Computed values

When ZnHoCsTe₃ in Cmcm is calculated with HSE06, the formation energy per atom is -1.29 eV/atom.